At the r²SCAN level, tetragonal potassium nickel beryllium arsenide KNi5BeAs2 in No. 123 shows a shear modulus G of 38.7 GPa and an E-modulus of 98 GPa.
At the r2SCAN+rVV10 level, monoclinic potassium manganese oxide KMnO2 in No. 11 shows a crystal density of 3.79 g/cm3, a formation energy ΔEcp relative to the most competing phases of 12 meV atom⁻¹ and an E_coh per atom of 4.54 eV atom⁻¹.
At the r2SCAN+rVV10 level, rhombohedral rubidium gold fluoride RbAuF6 in No. 148 shows a bulk elastic modulus of 24 GPa.
According to PBE, CaGe2F6 in Pnnm has a crystal density of 2.21 g/cm3, a formation energy ΔEcp relative to the most competing phases of -27 meV atom⁻¹ and an E_coh per atom of 4.54 eV atom⁻¹.
At the PBE level, monoclinic SrZnB2O5 in No. 7 shows a total magnetic moment per atom of 0.0 μB per atom.
According to r2SCAN+D4, monoclinic IOCl5 in No. 8 has a crystal density of 2.27 g/cm3 and a formation energy ΔEcp relative to the most competing phases of 106 meV atom⁻¹.
At the r²SCAN level, tetragonal calcium chromium arsenide CaCrAs in No. 129 shows a maximum on-site magnetic moment of 3.62 μB, a magnetization of 0.00 T, an absolute DOS spin polarization at EF of 0.0 % and an E(lowest non-FM order) − E(FM) of -535 meV per magnetic atom.
At the HSE06 level, monoclinic lithium aluminum vanadium nitride Li4AlVN4 in No. 10 (non-spin-polarized) shows a cell volume per atom of 8 Å³/atom.